Relaxed structures from a DFT study of Ru substituting for Co at the coincidence interface of B20 CoSi(001) with O-terminated α-quartz SiO2(0001)

They can include metastable forms and reference structures, such as a clean host or a free molecule. Learned potentials proposed many of the starting structures, and made any amorphous part.

A periodic cell (Co80O84RuSi116, net moment 20.5 μB), relaxed in r2SCAN with the first 53 atoms held:
281
Lattice="8.7644 0 0 -4.3822 17.5288 0 0.4487 0.4788 22.386" pbc="T T T"
Si 4.961 2.106 0.055
Si 5.24 7.024 0.192
Co 1.742 8.999 0.379
Si 0.798 11.449 0.407
Si 0.875 2.585 0.453
Si -3.545 15.672 0.505
Si 0.904 15.664 0.513
Co 1.72 0.313 0.612
Co 6.08 4.742 0.554
Co 1.71 4.808 0.555
Si 0.775 6.864 0.585
Co 6.117 9.206 0.722
Co 1.696 13.531 0.729
Co 6.09 0.322 0.773
Co -2.66 13.545 0.801
Si -0.496 4.602 1.247
Si 8.269 0.207 1.279
Si -0.508 8.976 1.32
Si 3.877 13.313 1.329
Si 3.868 0.141 1.441
Co 3.057 2.437 1.383
Si 3.843 4.599 1.356
Co -1.408 6.84 1.446
Co 3.075 6.915 1.446
Si 3.875 9.056 1.356
Co -1.292 11.284 1.366
Si -0.504 13.457 1.439
Co 7.423 2.461 1.516
Co 2.893 11.208 1.535
Co -1.381 15.606 1.588
Co 3.031 15.618 1.562
Si 5.923 9.866 20.24
Si 1.779 1.91 20.289
Si 1.935 6.838 20.293
Si 1.665 12.05 20.29
Si -2.712 14.77 20.303
Si 1.408 17.558 20.334
Si 5.902 5.007 20.362
O 5.599 11.293 20.96
O 2.257 5.487 21.055
O 2.32 0.68 21.152
O 5.605 1.396 21.216
O 0.958 2.953 21.24
O -2.026 13.551 21.185
O 5.63 6.295 21.336
O 5.339 15.816 21.296
O 1.158 16.252 21.252
O 1.503 8 21.426
O 6.083 8.739 21.401
O 1.635 10.843 21.438
O 1.351 13.187 21.415
O 6.093 3.86 21.544
Si -2.283 12.115 22.076
Co 0.814 1.57 2.695
Co 5.179 1.575 2.75
Si 1.699 3.798 2.693
Si 6.031 3.77 2.685
Co 0.803 5.923 2.732
Co 5.167 5.913 2.716
Si 6.024 8.146 2.745
Si 1.685 8.171 2.707
Co 0.77 10.274 2.666
Co 5.174 10.331 2.788
Si -2.735 12.51 2.772
Si 1.657 12.558 2.794
Co 5.148 14.697 2.798
Si -2.72 16.949 2.78
Si 1.69 16.936 2.812
Co 0.791 14.713 2.85
Si -1.343 5.959 3.536
Si -1.369 10.343 3.534
Si 3.037 1.594 3.56
Si 7.43 1.583 3.572
Co -0.428 3.713 3.643
Co 3.929 3.714 3.624
Si 3.04 5.969 3.554
Co -0.439 8.106 3.632
Co 3.924 8.1 3.644
Si 3.033 10.339 3.584
Si -1.358 14.732 3.644
Si 3.039 14.738 3.63
Co -0.451 12.464 3.666
Co 3.912 12.478 3.705
Co -0.431 16.876 3.719
Co 3.942 16.89 3.678
Co 1.726 0.289 4.924
Co 1.732 4.638 4.885
Co 6.119 4.628 4.857
Si 5.23 6.762 4.947
Co 1.712 9.047 4.893
Co 6.086 9.011 4.9
Co -2.669 13.408 4.935
Co 6.112 0.292 4.952
Si 0.87 2.408 4.968
Si 5.224 2.408 4.965
Si 0.852 6.771 4.95
Si 0.835 11.158 4.98
Si 5.241 11.162 4.987
Co 1.732 13.394 4.951
Si -3.542 15.563 5.013
Si 0.853 15.558 5.067
Si 8.244 0.218 5.825
Co 7.35 2.472 5.806
Si -0.517 4.609 5.759
Si 3.86 4.581 5.768
Co -1.392 6.823 5.787
Co 2.982 6.827 5.813
Si -0.546 8.98 5.762
Si 3.848 8.955 5.782
Co -1.389 11.203 5.83
Si -0.503 13.345 5.804
Si 3.86 13.369 5.828
Co -1.406 15.618 5.85
Si 3.834 0.217 5.861
Co 3.004 2.439 5.85
Co 2.943 11.232 5.864
Co 2.987 15.619 5.865
Co 5.205 1.521 7.098
Co 0.767 1.553 7.104
Si 1.675 3.748 7.149
Co 0.815 5.909 7.097
Co 5.173 5.893 7.08
Si 6.036 8.13 7.118
Co 0.815 10.241 7.093
Co 5.13 10.276 7.104
Co 5.158 14.697 7.149
Si 6.07 3.734 7.218
Si 1.683 8.124 7.17
Si -2.736 12.51 7.18
Co 0.838 14.642 7.182
Si -2.745 16.945 7.231
Si 1.7 16.944 7.315
Si 1.662 12.479 7.403
Si -1.391 14.587 7.82
Si 7.443 5.999 7.949
Si 7.396 1.543 7.978
Co 3.917 3.725 7.986
Co -0.442 3.796 7.965
Si 3.022 5.951 7.953
Co -0.463 8.104 7.957
Si 2.994 10.293 7.968
Si -1.278 10.385 8.009
Co -0.55 12.523 8.008
Co 3.923 12.455 7.998
Si 3.009 14.696 7.955
Si 3.098 1.608 8.065
Co 3.884 8.072 8.065
Co 3.9 16.935 8.084
Ru -0.509 16.796 8.307
Co 6.115 9.055 9.18
Co 1.627 0.46 9.312
Co 1.69 4.653 9.301
Co 6.15 4.732 9.254
Co -2.728 13.378 9.348
Si 5.293 6.825 9.353
Co 1.73 8.953 9.386
Si 0.675 2.469 9.548
Si 0.804 6.825 9.468
Si 5.225 11.118 9.46
Co 0.652 11.163 9.543
Co 1.821 16.009 9.477
Co 2.011 13.416 9.581
Si -2.481 15.728 9.64
Co 5.477 0.9 9.682
Co -0.213 14.427 9.782
Co 4.142 15.124 9.843
Co 7.146 2.691 9.86
Si 4.02 4.745 9.945
Si -0.532 9.118 10.031
Co 2.957 11.098 10.014
Co -1.342 6.998 10.149
Si -0.518 4.745 10.21
Co 2.955 6.712 10.244
Si 4.001 9.054 10.165
Si 3.283 17.686 10.213
Co 3.005 2.538 10.252
Si -1.099 12.317 10.427
Si 4.09 12.953 10.592
Si -0.877 17.747 10.576
Si 1.687 14.785 11.325
Si 1.878 5.144 11.45
Si 5.712 2.198 11.457
Si 1.627 10.058 11.47
O 4.024 8.074 11.585
O 3.82 17.72 11.791
O 0.19 4.969 11.924
O 4.286 2.894 12.013
O 7.098 6.809 12.024
O -1.352 12.05 12.041
O 0.193 14.905 12.059
O -1.144 17.101 12.089
O 4.345 12.834 12.222
O 0.18 9.962 12.295
O 2.625 14.781 12.661
O 2.514 4.588 12.844
O 2.533 9.744 12.819
O 6.501 1.9 12.87
Si -0.705 6.004 12.968
Si 7.863 1.028 13.14
Si 3.636 8.607 13.097
Si -0.566 11.14 13.128
Si -0.456 16.011 13.075
Si 3.636 3.553 13.37
Si 3.683 13.77 13.353
O 0.339 1.968 13.608
O 0.457 6.859 13.695
O 4.905 9.258 13.815
O 0.494 12.076 13.906
O 0.642 16.801 13.942
O 7.342 5.023 14.032
O 3.019 7.418 13.999
O 4.8 14.689 14.022
O -1.432 15.215 14.07
O 2.908 2.389 14.2
O 4.765 4.333 14.176
O -1.515 10.384 14.162
O 3.142 17.55 14.355
O 2.973 12.837 14.453
Si 1.439 2.044 14.805
Si 1.634 7.067 14.778
Si 6.045 9.621 14.887
Si -2.657 14.635 14.943
Si 6.137 4.568 15
Si 1.606 12.255 15.066
Si 1.768 17.082 15.063
O 1.514 0.599 15.498
O -2.403 13.122 15.476
O 1.844 5.719 15.625
O 6.561 8.252 15.576
O 6.54 3.191 15.727
O 1.947 10.832 15.732
O 1.224 8.284 15.753
O 2.093 15.713 15.846
O 1.084 3.195 15.881
O 5.492 10.643 16.012
O 5.623 0.718 16.059
O 5.843 5.734 16.072
O 1.047 13.296 16.175
O -2.938 15.562 16.221
Si 1.473 9.598 16.648
Si 5.861 12.093 16.633
Si 1.423 4.564 16.674
Si 6.095 7.192 16.707
Si -3.005 17.09 16.723
Si 5.99 2.112 16.805
Si 1.474 14.676 16.917
O 4.701 7.702 17.339
O 4.503 12.619 17.327
O 0.088 10.002 17.37
O 4.677 2.716 17.514
O 0.075 4.98 17.462
O 4.348 17.275 17.491
O 0.158 15.341 17.556
O 2.675 4.408 17.678
O 2.622 9.313 17.737
O -1.706 11.935 17.719
O -1.713 17.297 17.663
O 7.252 7.077 17.829
O 7.17 1.868 17.874
O 2.608 14.355 18.025
Si 3.806 8.477 18.433
Si -0.638 10.959 18.444
Si 3.773 3.589 18.533
Si -0.676 16.376 18.486
Si 8.159 0.803 18.587
Si -0.54 6 18.558
Si 3.775 13.371 18.554
O 0.693 1.555 19.138
O 0.343 17.445 19.133
O 4.734 9.536 19.227
O 0.464 11.852 19.228
O 4.749 4.637 19.319
O 0.665 6.778 19.273
O 4.907 14.189 19.338
O 3.201 7.416 19.466
O -1.424 10.003 19.485
O 3.057 12.269 19.518
O -1.504 15.444 19.501
O 3.046 2.636 19.581
O 7.316 5.174 19.617
O 2.913 17.567 19.722

A periodic cell (Co80O84RuSi116, net moment 21.4 μB), relaxed in r2SCAN with the first 53 atoms held:
281
Lattice="8.7644 0 0 -4.3822 17.5288 0 0.4487 0.4788 22.386" pbc="T T T"
Si 4.961 2.106 0.055
Si 5.24 7.024 0.192
Co 1.742 8.999 0.379
Si 0.798 11.449 0.407
Si 0.875 2.585 0.453
Si -3.545 15.672 0.505
Si 0.904 15.664 0.513
Co 1.72 0.313 0.612
Co 6.08 4.742 0.554
Co 1.71 4.808 0.555
Si 0.775 6.864 0.585
Co 6.117 9.206 0.722
Co 1.696 13.531 0.729
Co 6.09 0.322 0.773
Co -2.66 13.545 0.801
Si -0.496 4.602 1.247
Si 8.269 0.207 1.279
Si -0.508 8.976 1.32
Si 3.877 13.313 1.329
Si 3.868 0.141 1.441
Co 3.057 2.437 1.383
Si 3.843 4.599 1.356
Co -1.408 6.84 1.446
Co 3.075 6.915 1.446
Si 3.875 9.056 1.356
Co -1.292 11.284 1.366
Si -0.504 13.457 1.439
Co 7.423 2.461 1.516
Co 2.893 11.208 1.535
Co -1.381 15.606 1.588
Co 3.031 15.618 1.562
Si 5.923 9.866 20.24
Si 1.779 1.91 20.289
Si 1.935 6.838 20.293
Si 1.665 12.05 20.29
Si -2.712 14.77 20.303
Si 1.408 17.558 20.334
Si 5.902 5.007 20.362
O 5.599 11.293 20.96
O 2.257 5.487 21.055
O 2.32 0.68 21.152
O 5.605 1.396 21.216
O 0.958 2.953 21.24
O -2.026 13.551 21.185
O 5.63 6.295 21.336
O 5.339 15.816 21.296
O 1.158 16.252 21.252
O 1.503 8 21.426
O 6.083 8.739 21.401
O 1.635 10.843 21.438
O 1.351 13.187 21.415
O 6.093 3.86 21.544
Si -2.283 12.115 22.076
Co 0.813 1.568 2.697
Co 5.18 1.576 2.747
Si 1.701 3.801 2.693
Si 6.031 3.771 2.684
Co 0.804 5.926 2.73
Co 5.168 5.913 2.717
Si 6.025 8.147 2.746
Si 1.687 8.172 2.707
Co 0.77 10.275 2.667
Co 5.174 10.332 2.79
Si -2.737 12.511 2.773
Si 1.656 12.559 2.795
Co 0.789 14.714 2.85
Co 5.146 14.698 2.796
Si -2.722 16.948 2.777
Si 1.689 16.937 2.81
Si -1.342 5.96 3.536
Si -1.368 10.347 3.535
Si 3.039 1.594 3.558
Si 7.432 1.583 3.57
Co -0.426 3.713 3.642
Co 3.929 3.714 3.625
Si 3.04 5.971 3.555
Co -0.438 8.107 3.633
Co 3.926 8.101 3.648
Si 3.034 10.342 3.585
Si -1.362 14.732 3.641
Si 3.036 14.738 3.63
Co -0.452 12.467 3.667
Co 3.909 12.48 3.707
Co -0.435 16.877 3.712
Co 3.945 16.889 3.68
Co 1.727 0.292 4.924
Co 6.114 0.294 4.946
Co 1.737 4.638 4.886
Co 6.122 4.624 4.856
Co 1.716 9.049 4.893
Co 6.089 9.017 4.899
Co -2.672 13.414 4.935
Si 0.872 2.412 4.967
Si 5.225 2.408 4.961
Si 0.858 6.772 4.95
Si 5.231 6.762 4.951
Si 0.833 11.162 4.981
Si 5.243 11.168 4.988
Co 1.725 13.397 4.953
Si -3.549 15.559 5.013
Si 0.848 15.561 5.061
Si 8.236 0.205 5.831
Co 7.356 2.471 5.811
Si -0.512 4.611 5.753
Si 3.862 4.579 5.772
Co -1.391 6.824 5.784
Co 2.986 6.822 5.821
Si -0.544 8.985 5.761
Si 3.853 8.959 5.785
Co -1.387 11.218 5.84
Si -0.51 13.363 5.806
Si 3.856 13.377 5.828
Co -1.408 15.636 5.84
Si 3.84 0.211 5.853
Co 3.005 2.427 5.851
Co 2.94 11.24 5.865
Co 2.973 15.622 5.868
Co 0.768 1.539 7.091
Co 5.202 1.503 7.087
Si 1.688 3.744 7.148
Co 0.82 5.901 7.095
Co 5.171 5.894 7.085
Si 6.044 8.142 7.114
Co 0.815 10.242 7.091
Co 5.136 10.296 7.104
Si 6.073 3.733 7.214
Si 1.692 8.126 7.169
Si -2.735 12.533 7.185
Co 0.813 14.683 7.193
Co 5.149 14.712 7.158
Si -2.729 16.933 7.233
Si 1.656 16.936 7.333
Si 1.65 12.492 7.388
Si -1.397 14.647 7.819
Co -0.433 3.77 7.945
Si 7.446 5.99 7.94
Si 7.391 1.529 7.97
Co 3.927 3.711 7.98
Si 3.028 5.948 7.987
Co -0.459 8.103 7.951
Co 3.908 8.107 8.045
Si 2.997 10.302 7.967
Si -1.264 10.411 8.02
Co 3.912 12.476 7.998
Co -0.549 12.572 8.025
Si 2.981 14.702 7.954
Si 3.145 1.579 8.061
Co 3.887 16.927 8.095
Co -0.516 16.811 8.242
Co 6.152 4.729 9.237
Co 6.128 9.077 9.172
Co 1.69 0.426 9.265
Co 1.656 4.595 9.301
Si 5.309 6.829 9.34
Co -2.731 13.406 9.348
Si 0.786 6.786 9.42
Co 1.715 8.973 9.378
Si 0.67 2.421 9.535
Si 5.226 11.141 9.451
Co 0.654 11.169 9.518
Co 1.751 16.012 9.467
Co 5.446 0.852 9.637
Co 1.958 13.415 9.574
Si -2.554 15.739 9.632
Co 7.129 2.672 9.836
Co -0.255 14.53 9.77
Co 4.082 15.099 9.847
Si 4.031 4.676 9.971
Si -0.528 9.123 10.025
Co 2.947 11.109 10.008
Co -1.339 7 10.147
Co 3.012 2.477 10.227
Si -0.529 4.715 10.207
Si 4.021 9.091 10.179
Si 3.247 17.685 10.197
Ru 2.958 6.708 10.328
Si -1.063 12.37 10.408
Si -0.845 17.635 10.523
Si 4.071 12.953 10.592
Si 1.667 14.784 11.319
Si 5.704 2.149 11.427
Si 1.604 10.05 11.448
Si 1.854 5.051 11.513
O 4.115 8.2 11.654
O 3.816 17.696 11.764
O 0.14 4.923 11.925
O 4.268 2.814 12.003
O 7.113 6.831 12.013
O -1.333 12.08 12.016
O 0.186 14.863 12.083
O -1.142 17.058 12.06
O 0.13 9.947 12.24
O 4.333 12.829 12.22
O 2.634 14.795 12.637
O 6.501 1.866 12.841
O 2.474 9.771 12.827
O 2.405 4.383 12.896
Si -0.733 5.981 12.961
Si 7.864 0.999 13.119
Si 3.601 8.668 13.142
Si -0.594 11.128 13.1
Si -0.465 15.989 13.076
Si 3.67 13.772 13.345
Si 3.613 3.431 13.38
O 0.346 1.928 13.593
O 0.43 6.805 13.717
O 4.801 9.336 13.944
O 0.476 12.024 13.909
O 0.628 16.791 13.937
O 7.273 5.007 13.999
O 2.981 7.431 13.979
O 4.789 14.675 14.032
O -1.569 10.373 14.108
O -1.448 15.211 14.078
O 2.941 2.24 14.224
O 4.716 4.265 14.173
O 3.135 17.523 14.333
O 2.942 12.842 14.433
Si 1.437 1.998 14.802
Si 1.612 7.066 14.78
Si 6.037 9.624 14.92
Si -2.666 14.619 14.95
Si 6.089 4.543 14.985
Si 1.591 12.24 15.059
Si 1.763 17.065 15.051
O 1.442 0.571 15.529
O 6.556 8.227 15.549
O -2.4 13.105 15.474
O 6.528 3.182 15.723
O 1.855 5.742 15.654
O 1.193 8.298 15.735
O 1.964 10.832 15.74
O 1.112 3.201 15.831
O 2.085 15.694 15.832
O 5.794 5.72 16.046
O 5.628 0.702 16.05
O 5.572 10.625 16.096
O 1.028 13.284 16.164
O -2.943 15.53 16.239
Si 1.468 9.597 16.644
Si 1.441 4.55 16.663
Si 6.091 7.169 16.687
Si 5.886 12.105 16.663
Si -3.018 17.055 16.747
Si 6 2.091 16.8
Si 1.467 14.66 16.907
O 4.718 7.701 17.346
O 4.512 12.621 17.331
O 0.083 10.021 17.361
O 4.698 2.686 17.537
O 0.096 4.937 17.475
O 4.351 17.215 17.544
O 0.158 15.329 17.555
O 2.697 4.378 17.657
O 2.616 9.289 17.729
O -1.707 17.284 17.655
O 7.196 1.841 17.849
O 7.268 7.036 17.786
O -1.686 11.989 17.757
O 2.603 14.341 18.014
Si 3.81 8.472 18.432
Si -0.637 10.969 18.447
Si 3.786 3.573 18.535
Si -0.529 5.976 18.548
Si -0.671 16.367 18.484
Si 8.168 0.786 18.596
Si 3.775 13.37 18.555
O 0.7 1.552 19.133
O 0.351 17.437 19.127
O 4.727 9.536 19.233
O 0.47 11.85 19.232
O 4.752 4.633 19.318
O 0.667 6.77 19.267
O 4.902 14.193 19.341
O 3.204 7.411 19.467
O -1.429 10.003 19.475
O 3.059 12.268 19.52
O -1.502 15.442 19.503
O 3.049 2.635 19.588
O 7.316 5.173 19.615
O 2.917 17.576 19.741

A periodic cell (Co80O84RuSi116, net moment 19.2 μB), relaxed in r2SCAN with the first 53 atoms held:
281
Lattice="8.7644 0 0 -4.3822 17.5288 0 0.4487 0.4788 22.386" pbc="T T T"
Si 4.961 2.106 0.055
Si 5.24 7.024 0.192
Co 1.742 8.999 0.379
Si 0.798 11.449 0.407
Si 0.875 2.585 0.453
Si -3.545 15.672 0.505
Si 0.904 15.664 0.513
Co 1.72 0.313 0.612
Co 6.08 4.742 0.554
Co 1.71 4.808 0.555
Si 0.775 6.864 0.585
Co 6.117 9.206 0.722
Co 1.696 13.531 0.729
Co 6.09 0.322 0.773
Co -2.66 13.545 0.801
Si -0.496 4.602 1.247
Si 8.269 0.207 1.279
Si -0.508 8.976 1.32
Si 3.877 13.313 1.329
Si 3.868 0.141 1.441
Co 3.057 2.437 1.383
Si 3.843 4.599 1.356
Co -1.408 6.84 1.446
Co 3.075 6.915 1.446
Si 3.875 9.056 1.356
Co -1.292 11.284 1.366
Si -0.504 13.457 1.439
Co 7.423 2.461 1.516
Co 2.893 11.208 1.535
Co -1.381 15.606 1.588
Co 3.031 15.618 1.562
Si 5.923 9.866 20.24
Si 1.779 1.91 20.289
Si 1.935 6.838 20.293
Si 1.665 12.05 20.29
Si -2.712 14.77 20.303
Si 1.408 17.558 20.334
Si 5.902 5.007 20.362
O 5.599 11.293 20.96
O 2.257 5.487 21.055
O 2.32 0.68 21.152
O 5.605 1.396 21.216
O 0.958 2.953 21.24
O -2.026 13.551 21.185
O 5.63 6.295 21.336
O 5.339 15.816 21.296
O 1.158 16.252 21.252
O 1.503 8 21.426
O 6.083 8.739 21.401
O 1.635 10.843 21.438
O 1.351 13.187 21.415
O 6.093 3.86 21.544
Si -2.283 12.115 22.076
Co 0.811 1.56 2.7
Si 1.702 3.802 2.69
Si 6.034 3.774 2.679
Co 0.808 5.93 2.724
Co 5.171 5.918 2.71
Si 1.686 8.177 2.702
Si 6.027 8.153 2.742
Co 0.768 10.281 2.667
Co 5.183 1.575 2.752
Co 5.171 10.338 2.792
Si -2.742 12.516 2.777
Si 1.652 12.56 2.796
Co 5.142 14.707 2.803
Si -2.724 16.946 2.784
Si 1.684 16.933 2.806
Co 0.782 14.711 2.853
Si -1.336 5.965 3.529
Si 3.044 5.975 3.546
Si -1.37 10.354 3.536
Si 3.039 1.596 3.557
Si 7.435 1.594 3.572
Co -0.421 3.716 3.636
Co 3.934 3.718 3.615
Co -0.443 8.115 3.627
Co 3.929 8.109 3.642
Si 3.029 10.349 3.589
Si -1.37 14.733 3.649
Si 3.028 14.735 3.631
Co -0.455 12.472 3.682
Co 3.899 12.485 3.71
Co -0.437 16.881 3.714
Co 3.932 16.883 3.714
Co 6.131 4.634 4.846
Co 1.726 0.294 4.931
Co 6.131 0.291 4.939
Co 1.741 4.645 4.875
Si 0.863 6.781 4.934
Si 5.241 6.773 4.934
Co 1.714 9.043 4.882
Co 6.089 9.026 4.895
Si 0.871 2.414 4.97
Si 5.24 2.42 4.955
Si 0.824 11.156 4.984
Si 5.236 11.173 4.998
Co -2.682 13.411 4.95
Co 1.72 13.411 4.968
Si -3.543 15.561 5.026
Si 0.833 15.562 5.053
Si -0.502 4.619 5.745
Si 3.872 4.597 5.748
Si 3.856 0.22 5.847
Co 3.014 2.445 5.824
Co 7.369 2.475 5.812
Co -1.382 6.834 5.77
Co 2.992 6.837 5.799
Si -0.546 8.99 5.756
Si 3.853 8.972 5.778
Si -0.546 13.362 5.833
Si 3.853 13.357 5.846
Si 8.239 0.237 5.855
Co -1.399 11.225 5.866
Co 2.935 11.235 5.854
Co -1.412 15.633 5.863
Co 2.939 15.629 5.887
Co 5.219 1.536 7.073
Co 0.8 1.564 7.118
Si 1.704 3.76 7.13
Co 0.836 5.919 7.075
Co 5.191 5.913 7.056
Si 6.048 8.145 7.109
Co 0.81 10.229 7.083
Co 5.144 10.285 7.114
Co 5.147 14.7 7.149
Si 6.093 3.758 7.192
Si 1.691 8.126 7.156
Si -2.746 12.539 7.23
Co 0.787 14.658 7.17
Si -2.672 16.974 7.246
Si 1.639 16.943 7.345
Si 1.633 12.462 7.369
Co -0.402 3.818 7.944
Co 3.947 3.751 7.949
Si -1.297 6.013 7.923
Si 3.049 5.96 7.939
Si -1.435 14.695 7.906
Si 3.175 1.623 8.005
Si 7.403 1.628 8.032
Co -0.455 8.104 7.951
Co 3.894 8.08 8.047
Si 2.992 10.293 7.955
Si -1.263 10.399 8.033
Co 3.88 12.477 8.031
Si 2.938 14.625 7.974
Co -0.539 12.598 8.091
Co -0.465 16.817 8.177
Ru 3.904 16.91 8.261
Co 6.174 4.769 9.21
Co 6.12 9.052 9.181
Co 1.843 0.474 9.286
Co 1.717 4.658 9.268
Si 5.307 6.838 9.335
Co 1.735 8.922 9.372
Co -2.775 13.402 9.395
Si 0.7 2.437 9.54
Si 0.825 6.815 9.453
Co 0.628 11.073 9.506
Si 5.209 11.113 9.46
Co 1.599 15.838 9.503
Co 5.828 0.654 9.616
Co 1.79 13.242 9.621
Si -2.947 15.763 9.637
Co -0.322 14.535 9.847
Co 7.125 2.82 9.872
Si 4.065 4.739 9.929
Co 3.824 14.839 9.943
Si -0.532 9.092 10.038
Co 2.938 11.037 10.023
Co -1.321 6.989 10.15
Co 3.05 2.559 10.19
Si -0.475 4.764 10.203
Co 2.984 6.698 10.235
Si 4.007 9.028 10.165
Si -1.049 12.369 10.425
Si -0.635 17.516 10.405
Si 3.241 17.057 10.529
Si 4.056 12.805 10.727
Si 5.792 2.029 11.401
Si 1.941 5.09 11.423
Si 1.71 14.621 11.376
Si 1.659 10.03 11.484
O 4.031 8.038 11.582
O 0.254 4.951 11.912
O 3.894 17.537 11.946
O 4.308 2.649 11.954
O 7.134 6.76 12.021
O -1.289 12.079 12.038
O -0.981 17.065 11.979
O 0.192 14.811 12.075
O 0.198 9.969 12.28
O 4.333 12.691 12.351
O 6.557 1.788 12.843
O 2.594 4.462 12.776
O 2.525 9.673 12.847
O 2.545 14.61 12.781
Si -0.647 5.972 12.959
Si -0.408 15.984 13.048
Si 3.662 8.566 13.101
Si -0.527 11.15 13.125
Si 7.911 0.96 13.213
Si 3.713 3.414 13.29
Si 3.692 13.686 13.446
O 0.387 1.923 13.612
O 0.511 6.848 13.667
O 4.94 9.245 13.778
O 0.557 12.062 13.904
O 0.697 16.76 13.923
O 4.869 4.228 14.029
O 7.426 4.988 14.039
O 3.073 7.379 14.027
O 4.809 14.673 14.013
O -1.442 15.263 14.049
O 2.969 2.325 14.207
O -1.489 10.396 14.152
O 3.171 17.553 14.474
O 3.035 12.797 14.611
Si 1.492 2.009 14.807
Si 1.667 7.04 14.776
Si 6.17 4.529 14.943
Si 6.065 9.621 14.864
Si -2.642 14.638 14.931
Si 1.618 12.227 15.117
Si 1.766 17.059 15.098
O 1.539 0.567 15.504
O -2.381 13.124 15.463
O 1.848 5.685 15.613
O 6.566 8.251 15.563
O 6.543 3.17 15.721
O 1.235 8.245 15.754
O 1.924 10.795 15.767
O 1.129 3.16 15.876
O 2.077 15.687 15.875
O 5.811 5.723 15.97
O 5.497 10.646 15.978
O 5.582 0.7 16.067
O 1.015 13.268 16.203
O -2.929 15.542 16.224
Si 5.881 12.086 16.615
Si 1.443 4.533 16.67
Si 6.097 7.155 16.661
Si 1.474 9.547 16.667
Si -2.996 17.067 16.732
Si 5.988 2.093 16.8
Si 1.464 14.644 16.94
O 4.72 7.657 17.341
O 4.536 12.602 17.34
O 0.096 9.937 17.408
O 4.69 2.708 17.524
O 0.099 4.927 17.476
O 4.361 17.25 17.506
O 0.157 15.316 17.586
O 2.698 4.404 17.671
O 2.641 9.268 17.735
O -1.676 11.905 17.688
O -1.707 17.282 17.672
O 7.268 7.011 17.766
O 7.178 1.841 17.854
O 2.612 14.32 18.03
Si 3.83 8.444 18.43
Si -0.625 10.937 18.444
Si 3.783 3.582 18.537
Si -0.526 5.97 18.545
Si -0.671 16.368 18.498
Si 8.166 0.789 18.587
Si 3.79 13.349 18.558
O 0.694 1.553 19.137
O 0.348 17.446 19.131
O 4.752 9.518 19.213
O 0.475 11.845 19.218
O 4.752 4.636 19.32
O 0.67 6.769 19.261
O 4.91 14.187 19.338
O 3.216 7.401 19.477
O -1.418 10.008 19.501
O 3.067 12.254 19.528
O -1.498 15.446 19.519
O 3.047 2.634 19.582
O 7.318 5.173 19.618
O 2.915 17.565 19.726
